When V replacing Ru at the I_2 fault, (0001) plane, in Ru (ruthenium) (space group P6_3/mmc) is calculated with RPBE on r2SCAN geometries (remark: not checked against measurements; the reference site may not be converged), the segregation energy at the site closest to the fault plane (negative = bound) is -0.043 eV.

We ran rev-vdW-DF2 on the H_Si defect 3.0 Å beneath the Co/Si-terminated (100) surface of CoSi (H sits at the side of the vacancy, whose formation is included) (remark: this method missed its lab check on pure metals) and found that its energy of segregation from the corresponding site 4.4 Å deep to this site (negative if favorable) is 0.02 eV.

When Li on Cu's site at the coherent twin boundary on (111) in Cu (space group Fm-3m) is calculated with r²SCAN (remark: not checked against measurements), the segregation energy at the site closest to the fault plane (negative = bound) is -0.014 eV.

We ran PBEsol on rescaled r2SCAN geometries (VASP) on Sb on Si's site at the stacking fault (4,1) on (0001) in SiC (space group P63mc) (4H polytype, Zhdanov numbers counted towards the Si face, charge +1) (remark: not checked against measurements; uncertain by about 0.005 eV from the potential step across the fault) and found that its segregation energy (on the site nearest the fault plane, negative if bound, from the bulk's hexagonal site, from the side of the polar fault on which the guest's energy is lower) is 0.116 eV and its segregation energy (on the lowest site near the fault, negative if bound, from the bulk's hexagonal site, from the side of the polar fault on which the guest's energy is lower) is 0.021 eV.